First-principles data

At the HISS level, interstitial Au in monoclinic HfO2 in P21/c (net spin 1 μB at charge +2 and 0 μB at charge +1) (remark: one charge is never the lowest (negative U); one vibration describes it poorly; the host also self-traps holes; such values missed their lab check) shows a photoluminescence linewidth at 0 K for recombination of a valence-band hole with the defect in charge state +1 of 0.38 eV.
At the HSE06 level, the point defect Irᵢ in wurtzite GaN (net magnetization 1 μB (q = 0), 0 μB (q = -1)) (remark: such values missed their lab check) shows a photoluminescence linewidth at 0 K for recombination of a valence-band hole with the defect in charge state -1 of 0.43 eV.
According to HSE06, Pd on Si's site in diamond cubic Si in Fd-3m (net spin 0 μB at charge +2 and 1 μB at charge +1) (remark: such values missed their lab check) has a 0 K emission peak width (FWHM) for capture of a CBM electron by the +2 charge state of 0.11 eV.
According to HSE06, the point defect Auᵢ in β-Si₃N₄ in P6₃/m (net magnetization 0 μB (q = +1), 1 μB (q = 0)) (remark: such values missed their lab check) has a 0 K emission peak width (FWHM) for capture of a CBM electron by the +1 charge state of 0.64 eV and a photoluminescence linewidth at 0 K for recombination of a valence-band hole with the defect in charge state 0 of 0.59 eV.